Simulation summary

When Zr₃WMn₈ in #1 is calculated with DFT (r2SCAN), the electron occupation of the 4d subshell per zirconium atom is 3.3, the mean energy of the filled zirconium 4d states measured from the Fermi level is -1.88 eV, the electron occupation of the 5d subshell per tungsten atom is 5.2, the mean energy of the filled tungsten 5d states measured from the Fermi level is -1.75 eV, the electron occupation of the 3d subshell per manganese atom is 5.6 and the mean energy of the filled manganese 3d states measured from the Fermi level is -2.90 eV.
When SrMgGa in P4/nmm is calculated with DFT (r2SCAN), the electron occupation of the 4s subshell per gallium atom is 1.7, the mean energy of the filled gallium 4s states measured from the Fermi level is -5.85 eV, the electron occupation of the 4p subshell per gallium atom is 3.5 and the mean energy of the filled gallium 4p states measured from the Fermi level is -1.33 eV.
When FrKNaSb in P-3m1 is calculated with r2SCAN+rVV10, the electron occupation of the 3p subshell per potassium atom is 6.0, the normalized first moment of the occupied K 3p projected density of states about the VBM is -14.60 eV, the electron occupation of the 5s subshell per antimony atom is 1.8, the normalized first moment of the occupied Sb 5s projected density of states about the VBM is -7.24 eV, the electron occupation of the 5p subshell per antimony atom is 4.7 and the normalized first moment of the occupied Sb 5p projected density of states about the VBM is -0.44 eV.
When ZnFeSnF₆ in #5 is calculated with r2SCAN+U, the electron occupation of the 3d subshell per zinc atom is 10, the normalized first moment of the occupied Zn 3d projected density of states about the VBM is -5.44 eV, the electron occupation of the 3d subshell per iron atom is 6.1, the normalized first moment of the occupied Fe 3d projected density of states about the VBM is -3.24 eV, the electron occupation of the 5s subshell per tin atom is 1.9 and the normalized first moment of the occupied Sn 5s projected density of states about the VBM is -4.12 eV.
We ran DFT (r2SCAN) on Sc₂RhAl₃ in #194 and found that its electron occupation of the 3d subshell per scandium atom is 1.8, its mean energy of the filled scandium 3d states measured from the Fermi level is -1.77 eV, its electron occupation of the 4d subshell per rhodium atom is 8.4, its mean energy of the filled rhodium 4d states measured from the Fermi level is -2.92 eV, its electron occupation of the 3p subshell per aluminum atom is 2.5 and its mean energy of the filled aluminum 3p states measured from the Fermi level is -3.19 eV.
We ran DFT (r2SCAN) on TaNb₃In in #12 and found that its electron occupation of the 5d subshell per tantalum atom is 3.9, its mean energy of the filled tantalum 5d states measured from the Fermi level is -1.89 eV, its electron occupation of the 4d subshell per niobium atom is 4.3, its mean energy of the filled niobium 4d states measured from the Fermi level is -1.79 eV, its electron occupation of the 5s subshell per indium atom is 1.0 and its mean energy of the filled indium 5s states measured from the Fermi level is -6.51 eV.
When V₂MnGe in #40 is calculated with DFT (r2SCAN), the electron occupation of the 4p subshell per germanium atom is 3.3 and the mean energy of the filled germanium 4p states measured from the Fermi level is -4.02 eV.
We ran r2SCAN+rVV10 on C₁₅H₁₅F₃O in #4 and found that its electron occupation of the 2p subshell per fluorine atom is 5.1 and its normalized first moment of the occupied F 2p projected density of states about the VBM is -6.36 eV.
When La₂ZnMoO₆ in #2 is calculated with r2SCAN+U, the electron occupation of the 4d subshell per molybdenum atom is 3.7, the normalized first moment of the occupied Mo 4d projected density of states about the VBM is -3.73 eV, the electron occupation of the 2p subshell per oxygen atom is 4.9 and the normalized first moment of the occupied O 2p projected density of states about the VBM is -3.54 eV.
When BaAg5Sn2 in Immm is calculated with DFT (r2SCAN), the electron occupation of the 5p subshell per barium atom is 6.0, the mean energy of the filled barium 5p states measured from the Fermi level is -13.79 eV, the electron occupation of the 4d subshell per silver atom is 9.8, the mean energy of the filled silver 4d states measured from the Fermi level is -4.81 eV, the electron occupation of the 5s subshell per tin atom is 1.6 and the mean energy of the filled tin 5s states measured from the Fermi level is -7.39 eV.
We ran r2SCAN+rVV10 on Na₃AuTe₂ in #167 and found that its electron occupation of the 5d subshell per gold atom is 9.8, its normalized first moment of the occupied Au 5d projected density of states about the VBM is -3.33 eV, its electron occupation of the 5s subshell per tellurium atom is 1.8, its normalized first moment of the occupied Te 5s projected density of states about the VBM is -10.19 eV, its electron occupation of the 5p subshell per tellurium atom is 5.0 and its normalized first moment of the occupied Te 5p projected density of states about the VBM is -1.38 eV.
When CuAgZnGa in F-43m is calculated with DFT (r2SCAN), the electron occupation of the 4s subshell per gallium atom is 1.4, the mean energy of the filled gallium 4s states measured from the Fermi level is -7.23 eV, the electron occupation of the 4p subshell per gallium atom is 3.1 and the mean energy of the filled gallium 4p states measured from the Fermi level is -3.90 eV.